{"formula": "Sr3LaTi4N8", "sg": "Pmm2", "xc": "DFT-r2SCAN", "modulus of rigidity [GPa]": 58, "modulus of elasticity [GPa]": 153}
{"formula": "LiTbMgWN4", "sg": "Pc", "xc": "DFT-r2SCAN", "heat of formation [eV/atom]": -1.18}
{"formula": "SbOCl2", "sg": "Fddd", "xc": "HSE06+D3", "V/N [Å³ per atom]": 22.2}
{"formula": "LiGaGeSe4", "sg": "I-4", "xc": "r2SCAN+rVV10", "density [g cm⁻³]": 4.55, "decomposition energy (negative if stable) [meV/atom]": 1, "atomisation energy per atom [eV/atom]": 3.51}
{"formula": "NaRhGeO4", "sg": "P4_122", "xc": "DFT-r2SCAN", "V/N [Å³ per atom]": 11.3}
{"formula": "AuInSiTe4", "sg": "I-4", "xc": "DFT-r2SCAN", "density [g cm⁻³]": 6.30, "decomposition energy (negative if stable) [meV/atom]": 45, "atomisation energy per atom [eV/atom]": 3.00}
{"formula": "CrFe3Si4", "sg": "R3", "case": "temperature: 600", "xc": "Boltzmann equation in PET-OMat, on a structure that the potential relaxed and DFT didn't", "mean ratio of phonon linewidth to phonon frequency at 600 K from the Boltzmann equation with MLIP force constants [%]": 1.54, "ratio of coherences' conductivity κC to total lattice thermal conductivity at 600 K (Boltzmann equation, machine-learned force field) [%]": 4.91, "4ph share of the total scattering rate of heat-carrying phonons at 600 K (phonon BTE with an ML potential) [%]": 6.0, "phonon MFP at 50% of cumulative κL at 600 K from the Boltzmann transport equation with an MLIP [nm]": 19.7}
{"formula": "Ni3Pt3Rh4Ir2O18", "sg": "P3", "xc": "r2SCAN+U", "density [g cm⁻³]": 9.62, "decomposition energy (negative if stable) [meV/atom]": 118}
{"formula": "TiTaS4", "sg": "P2/m", "case": "start: r²SCAN", "xc": "G₀W₀@r2SCAN", "hot-electron lifetime at 2 eV (G0W0) [fs]": 1.7, "mean free path for inelastic scattering of 2 eV electrons at the G0W0 level [nm]": 0.3, "quasihole lifetime at 2 eV from one-shot GW [fs]": 6.9, "inelastic scattering length of holes at 2 eV in the G0W0 approximation [nm]": 3.1, "mean free path for inelastic scattering of 5 eV electrons at the G0W0 level [nm]": 0.7}
{"formula": "B-V2O5", "sg": "C2/c", "case": "temperature: 900, carriers: electrons, doping: 19", "observed": "V2O5 (Pmmn): band gap = 2.2 eV (indirect)", "xc": "r2SCAN's bands with HSE06's correction to the gap (with spin-orbit coupling)", "calculated energy gap including spin-orbit interaction [eV]": 2.64}
{"formula": "Sr2La3B24H4", "sg": "I4/mmm", "xc": "DFT-r2SCAN", "compression modulus [GPa]": 120}
{"formula": "CdSn3GeTe3Se2", "sg": "P3m1", "xc": "r2SCANh", "calculated energy band gap [eV]": 0.46}
{"formula": "SrAg4Bi2", "sg": "R-3m", "xc": "optB86b-vdW", "net magnetic moment μ [μB/atom]": 0.00}
{"formula": "VMoTe2Cl2", "sg": "P3m1", "xc": "r2SCAN+rVV10", "modulus of rigidity [GPa]": 18, "modulus of elasticity [GPa]": 45}
{"formula": "SrRh2O4", "sg": "Pnma", "xc": "DFT-r2SCAN", "net magnetic moment μ [μB/atom]": 0.00}
{"formula": "ZrTaCN", "sg": "P4/mmm", "xc": "DFT-r2SCAN", "V/N [Å³ per atom]": 11.6}